DFT results

- BaLaMn2S5 (barium lanthanum manganese sulfide) [P4/mmm, tetragonal]: HSE06 calculated bandgap energy 0.0 eV
- Ce3MnAlS7 (cerium manganese aluminum sulfide) [P63, hexagonal]: r2SCAN calculated bandgap energy 0.9 eV